Calculated properties

Sc2NiGaO6 (space group R3) by hybrid DFT (HSE06) -> calculated bandgap 0.00 eV
Sc2Sr2O5 (space group P4/mmm), -1% axial strain in the [100] direction by DFT (r2SCAN) -> average volume per atom 14.5 Å³/atom
Sc4Pd4SnPb (space group P4/mnc) by SOGGA11 (remark: doubtful: it includes the strain energy of another functional's geometry) -> total energy with respect to the P4/m-ordered phase 0.317 meV atom⁻¹
SnSrBaS4 (space group P2_1/m) by PET-MAD-S 1.6 (machine-learned potential) -> average volume per atom 28.6 Å³/atom
PtRbCsCl4Br2 (space group I-4m2) by DFT (r2SCAN) -> me* 0.69 m_0
K2Ca2SbBi (space group P4mm) by hybrid DFT (HSE06) -> elastic constant C33 31.48 GPa, elastic constant C44 6.98 GPa, Poisson's ratio from the Hill-averaged bulk and shear moduli 0.271, polycrystalline P-wave velocity 3.064 km/s, shear sound speed (polycrystalline) 1.718 km/s, θD from elastic constants 166.1 K
RuCoCaSiGe (space group P4mm) by DFT (PBEsol) -> ΔHf -0.58 eV per atom
Zr3MgAs (space group Pm-3m) by DFT (PBEsol) -> bulk elastic modulus 92 GPa
TiMo3 (space group Immm) by mBEEF -> calculated bandgap 0.00 eV
InSeS (space group P2_1/c) by TASK -> me* 0.61 m_0
V2HfSiC4 (space group P3m1), under 8 GPa by DFT (PBEsol) -> density of states within about 0.2 eV of the Fermi energy 0.555 states/eV per atom
C4Br2F6Te (space group C2/c) by rev-vdW-DF2 (remark: doubtful) -> mh* (harmonic average over directions) 2.611 m_0
Cu2CaO3 (space group Pmmn), ε_biax = +1% in the (001) plane, all other strains zero by optB86b-vdW -> density of states within about 0.4 eV of the Fermi energy 0.293 states/eV per atom
C6H4S4 (space group P2_1/c), under 4.5 GPa by r²SCAN+D3(BJ) -> maximum first-shell C–neighbour separation r_max 1.346 Å, volumetric change -16.86 %
BeMgSe2 (space group I-42d) by PET-OMat-S (machine-learned potential) -> ΔHf -0.99 eV per atom
Pt3Rh3IrFe2 (space group Cm), ε_biax = +1% in the (010) plane by hybrid DFT (HSE06) (remark: not the ground state) -> calculated bandgap 0.00 eV
ordered Cs0.5Rb0.5NaSe0.5S0.5 (space group Amm2) by PET-MAD-S 1.6 (machine-learned potential) -> ΔHf -1.31 eV per atom
Fe2CuIO6 (space group R3), lattice fixed to that of CuNi2IO6 by hybrid DFT (HSE06) -> calculated bandgap 1.15 eV
Ni12AlSb3 (space group P4/mmm) by hybrid DFT (HSE06) -> density of states within about 0.4 eV of the Fermi energy 0.385 states/eV per atom
Li2HgSiS2Se2 (space group Ama2) by DFT (PBEsol) -> ΔHf -0.78 eV per atom
CGe13Si2 (space group P3m1) by PET-MAD-S 1.6 (machine-learned potential) -> average volume per atom 21.1 Å³/atom
ordered Sc0.6In0.4N (space group Immm), ε_biax = +3% in the (100) plane, all other strains zero by HSEsol -> calculated bandgap 1.86 eV
alpha-oxygen (space group C2/m), +2% axial strain in the [010] direction by BEEF-vdW (remark: doubtful: a reported test of magnetic order or of stability may not show what is said of it) -> magnetic moment 1.00 Bohr magnetons per atom
TiWSi2 (space group Pmn2_1), ε_biax = -2.4% in the (010) plane by DFT (r2SCAN) -> average volume per atom 14.1 Å³/atom